{"compound": "freestanding (001)-oriented Hf0.5Zr0.5O2 thin film 6 cation layers thick, cut from the ferroelectric orthorhombic Pca2_1 phase", "system": "polar axis c, Hf and Zr in alternate planes, 1×2 cell, with 2 × (OH⁻ added on the positive face and H⁺ added on the negative face), doped with 2 Dy for Hf and 1 O vacancy per 53 Å² cell, dopants in the outermost cation layer at the polarization's negative face", "method": "LDA on r²SCAN+rVV10 geometries", "remark": "not checked against measurements; includes a lasting rearrangement of the host; sensitive to the arrangement of H", "vacuum-level step change ΔΔE_vac (doped minus undoped, positive minus negative side of the polarisation) [eV]": -0.77}
{"compound": "tetragonal strontium titanate", "space_group": "I4/mcm", "system": "vanadium dopant on a Ti site, charge 0, spin 1/2, about C1 symmetry, nucleus: O with 1 Ti at 1.89 Å, 1 V at 1.99 Å and 2 Sr at 2.68 to 2.74 Å, 1.99 Å from the atom with the most spin, mean of 2 alike", "method": "r²SCAN on HSE06 geometries", "remark": "some of the distortion may be the host's own; in a test radical the isotropic part was over 25% off the all-electron value", "¹⁷O isotropic hyperfine coupling constant [MHz]": 0.66, "¹⁷O anisotropic HFCC A_aniso (A∥ = A_iso + 2A_aniso) [MHz]": -2.11}
{"compound": "SiH3 on Si-terminated tetragonal WSi2(112) with 4.8 CH3 nm⁻² preadsorbed", "system": "1.24 nm² cell", "method": "optB88-vdW//rev-vdW-DF2", "remark": "the same calculation in rev-vdW-DF2 missed its lab check on clean surfaces", "energy of formation from SiH4(g) and H2(g) [eV]": -0.05}
{"compound": "amorphous oxide with a metal composition of In:Ga:Zn = 3:2:1", "system": "O atom (of a hydroxyl; neighbours Zn at 2.08 Å (which has 4 O), In at 2.15 Å (6 O), In at 2.32 Å (6 O); H at 0.999 Å; 1.0 Å from the defect) at interstitial H (charge +1; as a hydroxyl; nearest metals In at 2.5 Å, Zn at 2.5 Å, Zn at 2.8 Å, In at 2.9 Å and In at 3.0 Å), 1 eV broadening, energy scale calibrated to ZnO's measured peak", "method": "r²SCAN with half a core hole", "remark": "such values missed their lab check; a learned potential made the glass", "O K-edge absorption onset at a cross section of 0.25 Mb [eV]": 532.81, "absorption-weighted mean photon energy ⟨E⟩ at the O K edge from 528 to 548 eV [eV]": 540.12, "energy position of peak 1 of 3 in the O K-edge X-ray absorption near-edge structure [eV]": 534.2, "energy of the 2nd of 3 peaks in the O K-edge XANES [eV]": 541.5, "energy of the 3rd of 3 absorption maxima at the oxygen K edge [eV]": 544.9}
{"compound": "amorphous InZnO_x (In/Zn = 2/1)", "system": "In atom (bonded to 5 O at 2.12 to 2.18 Å), defect-free, quenched sample 7", "method": "LAK on r²SCAN geometries", "remark": "such values missed their lab check, which had only other elements; a learned potential made the glass", "¹¹⁵In quadrupolar coupling constant C_Q [MHz]": 286}
{"compound": "Si(100)-(2×1):H with one H bonded to each Si of every dimer", "system": "band of the umbrella of CH3 bonded to O (mixed with the antisymmetric deformation of CH3 bonded to C; antisymmetric deformation of CH3 bonded to O; one mode per cell) at the reacting site after the step Si-H* + Hf(MeCp)2Me(OMe) → Si-Hf(MeCp)2(OMe)* + CH4, 1.2 nm² cell", "method": "rev-vdW-DF2", "remark": "the product may have lower forms", "harmonic normal-mode frequency [1/cm]": 1419}
{"compound": "polar orthorhombic hafnium oxide", "space_group": "Pca21", "system": "Y dopant on a Hf site next to a C dopant on an O site, in its lowest form at each charge", "method": "HSE06", "remark": "its two charges lie on unlike sites or axes; not checked against measurements", "(0/1-) defect level above the top of the valence band [eV]": 3.33, "∂(ε(0/-1) − E_VBM)/∂P [meV/GPa]": 4, "pressure coefficient of EC − ε(0/-1) [meV/GPa]": 4}
{"compound": "α-alumina", "space_group": "R-3c", "system": "Zr dopant on an Al site next to a F dopant on an O site, charge -1, spin 1/2, about C1 symmetry, nucleus: Al with 5 O at 1.81 to 2.06 Å, 2.67 Å from the atom with the most spin", "method": "HSE06", "remark": "the isotropic part lacks core polarization", "²⁷Al principal hyperfine constant Aii (smallest in magnitude) [MHz]": 103, "principal ²⁷Al hyperfine coupling of second-largest magnitude [MHz]": 103, "principal ²⁷Al hyperfine coupling of largest magnitude [MHz]": 130}